AlIn<sub>5</sub>P<sub>3</sub>Sb<sub>3</sub> (Cm), P<sub>In</sub><sup>0</sup> center (site 3 of 5), 36-atom supercell, referenced to the pure elements by DFT-HSE06 (remark: doubtful: it includes the strain energy of another functional's geometry) -> ΔE<sub>f</sub> 2.4 eV